Calculated properties

With optB88-vdW//rev-vdW-DF2, we obtain for Ru(dmpd)2 adsorbed on Ru(10-15) (dmpd: 2,4-dimethylpentadienyl) (remark: the same calculation in rev-vdW-DF2 missed its lab check on binding energies; some starts fell apart, so it may be short-lived) a Gibbs adsorption energy within the harmonic approximation at 200 °C and 10 Pa of -3.23 eV, a Gibbs adsorption energy within the harmonic approximation at 300 °C and 10 Pa of -2.94 eV and a Gibbs adsorption energy within the harmonic approximation at 400 °C and 10 Pa of -2.65 eV. Calculations on the step in which adsorbed CH3OH and adsorbed Cl react to give adsorbed CH3O and adsorbed HCl on Ir(111) with harmonic transition-state theory on rev-vdW-DF2 (remark: this method missed its lab check on barriers) yield a log10 of the forward rate constant in s⁻¹ at 200 °C, per site at unit coverages of 0.3, a log10 of the forward rate constant in s⁻¹ at 300 °C, per site at unit coverages of 2.6, a log10 of the forward rate constant in s⁻¹ at 400 °C, per site at unit coverages of 4.3 and a log10 of the reverse rate coefficient in s⁻¹ per surface site at 300 °C, for unit coverages of the reacting species of 12.0. Calculations on Si in place of one Ti atom 4.6 Å below the Si/Ti-terminated C54-TiSi2(131) surface (axes a < b < c) with BEEF-vdW on rescaled rev-vdW-DF2 geometries (remark: the same calculation in rev-vdW-DF2 missed its lab check on pure metals) yield an energy to replace one titanium atom with silicon using the elemental solids as reservoirs of 3.85 eV. With LAK on r2SCAN geometries, we obtain for Al-substituted ZnO (P63mc, Zn-site dopant fraction 2.08%, dopant density 8.8×10²⁰ cm⁻³) (periodic array of neutral dopants, at the undoped r2SCAN lattice, no spin-orbit coupling) (remark: not checked against measurements) a number of delocalised electrons contributed per dopant of 1.